Crystal	Symmetry	Case	Theory	Remark	Result	observed
Bi2S3	P-1	-	r²SCAN	-	lattice constant a 4.053 Å; lattice constant b 8.971 Å; lattice constant c 11.30 Å	-
NiZrF6	R-3	neutral Zr vacancy, 32-atom cell, from the pure elements	optB88-vdW	doubtful: it includes the strain energy of another functional's geometry	formation energy 17.5 eV	-
Zn2Pd3Ti(110) surface	P4/mmm	8.1 Å thick film	HSE	-	work function 4.2 eV	-
ordered K0.4Li0.6I	C2/m	neutral Li vacancy defect (4-fold site), 30 atoms per supercell, pure elements as reference	GGA-PBEsol	-	formation energy 3.4 eV	-
monoclinic indium germanate	-	-	evGW0@r2SCAN	-	calculated widest gap near the Fermi level 4.100 eV; calculated gap between filled and empty levels 4.100 eV	band gap 4.43 eV
SnMgK2S4	I-42m	-	HSE	-	electron effective mass 0.37 m_e	-
SnGa2Co2(0001) surface	P-3m1	9.7 Å thick film	HSE	doubtful: it includes the strain energy of another functional's geometry	surface energy 1.6 J/m2	-
Al4AgPd3Y2	P-4m2	neutral Pd vacancy defect (4-fold site), 30 atoms per supercell, pure elements as reference	GGA-PBEsol	doubtful: it relaxed to a cell whose proportions differ from the given one's by over 8%	formation energy 2.3 eV	-